| crystal | functional | remark | effective work function [eV] |
|---|---|---|---|
| crystalline Ti3TaN4 electrode on hafnium oxide, with 4.5 interfacial O atoms per nm² | DFT-r2SCAN | a learned potential made the glass; this method failed its lab check | 4.949 |